Computed values

PBEsol+DMFT at 600 K gives Cs₂CuHg₂O₄ (No. 15) (double counting: following, kelvin: 600) a smaller of the magnetic-ion shares of the valence and conduction band edge states in DMFT, taken as 0 when no gap exists or a wide band sets it of 39 %.
r²SCAN predicts that NbPtB (Pnma) has a B_0 of 264 GPa.
HSE06 gives PdBrF (No. 59) a calculated band gap of 1.71 eV.
r²SCAN+rVV10 predicts that Y₂SnSe₅ (No. 55) has a volume per atom of 23.8 A^3/atom.
a learned potential, on a structure that the potential relaxed and DFT didn't gives Zr₃V₄Ge₄ (No. 139) an equilibrium volume V_0 from ML force field relaxation only (no DFT relaxation) of 16.39 A^3/atom, a MLIP formation energy (MLIP-relaxed structure, no DFT relaxation) of -0.635 eV per atom and a machine-learned force field energy above the hull of competing phases (MLFF-optimised geometry, not optimised by DFT) of 41 meV per atom.
DD-r²SCANH with spin-orbit coupling predicts that TiBAsO₆ (No. 1) has a calculated band gap of 7.25 eV.
r²SCAN predicts that SrCu₃ (No. 166) (treated as non-magnetic) has a density of 5.85 g/cm^3, a crystal binding energy relative to isolated atoms of 3.43 eV per atom and a density of states at the Fermi level of 0.348 per eV per atom.
r²SCAN+D4 predicts that S2O3Cl4 (P1) has a net spin moment of 0.00 Bohr magnetons per atom.
r²SCAN gives CrMo₂Cl₉ (No. 1) a net spin moment of 0.00 Bohr magnetons per atom.
r²SCAN+U gives MnIrF₆ (No. 2) a density of 5.70 g/cm^3 and an E_hull (compound itself excluded from the hull) of -24 meV per atom.
PBEsol predicts that IrOsO4 (Pmmm) has a net spin moment of 0.00 Bohr magnetons per atom.
r²SCAN gives BaCaSbAs (P212121) a formation energy from the elements of -1.19 eV per atom.
r²SCAN gives PbO (Cmcm) a density of 7.49 g/cm^3 and a crystal binding energy relative to isolated atoms of 4.06 eV per atom. Measurements on PbO (phase not stated) find a cohesive energy of 661.5 kJ/mol (298.15 K, atomisation enthalpy at 298 K). Measurements on PbO (red, P4/nmm) find a density of 9350 kg/m³ (298 K).
r²SCAN+U predicts that Rb3Mn2Pd2F12 (Cmmm) has a density of 4.53 g/cm^3, an E_hull (compound itself excluded from the hull) of 57 meV per atom and a density of states at the Fermi level of 0.20 per eV per atom.
PBE predicts that Rb₂Hg₃Se₄ (No. 72) has a formation energy from the elements of -0.60 eV per atom.
r²SCANh gives RbScSe2 (R-3m) a calculated direct gap E_g^dir of 3.04 eV and a density of 4.35 g/cm^3.
r²SCAN gives PdPtAu (No. 129) a formation energy from the elements of -0.05 eV per atom.
r²SCAN gives CrVS₃ (No. 182) a highest magnetic moment on any atom of 2.68 Bohr magnetons, a magnetic polarization J of 0.28 T, an absolute spin polarisation at the Fermi level of 100 % and an energy advantage of parallel spin alignment over the best alternative arrangement of -68 meV per magnetic atom.
r²SCAN gives LiLaMo₂O₈ (No. 5) a formation energy from the elements of -2.61 eV per atom.
r²SCAN+rVV10 gives Hg₃SeS₃ (No. 1) a volume per atom of 24.4 A^3/atom.
PBEsol+U+V gives AgCoCrS3 (P3m1) (element: Co) an average Hubbard interaction ⟨U⟩ by the linear-response (LR) method of 6.73 eV, an average metal–ligand intersite Hubbard V from linear response of 0.62 eV and a PBEsol+U+V d-orbital weight at the VBM of 18 %.
r²SCAN+U predicts that RbMnF4 (P21/c) has a formation energy from the elements of -2.95 eV per atom.
r²SCAN, static, by perturbation theory gives K3TaS4 (I-43m) a static powder SHG coefficient of 8.72 pm/V and a static SHG d_max (parallel polarizations) of 11.91 pm/V.
r²SCAN+U gives K₂LiCrF₆ (No. 225) a density of 3.33 g/cm^3 and an E_hull (compound itself excluded from the hull) of -51 meV per atom.